1. InGaZnO₄ in a low-density amorphous state at 5.53 g/cm³, O atom (bonded to 1 In and 2 Ga; 3.96 Å from the defect) at interstitial H (charge -1; as a hydroxyl; nearest metals Ga at 2.3 Å, Ga at 2.4 Å, Ga at 3.0 Å, Ga at 3.0 Å and Ga at 3.1 Å): HSE06 on r2SCAN geometries (remark: such values missed their lab check; a learned potential made the glass; metals trap two of the electrons, and in HSE06 such forms are almost never as stable as charge +1; includes a lasting rearrangement of the glass) nuclear quadrupole coupling constant C_Q of ¹⁷O 6.00 MHz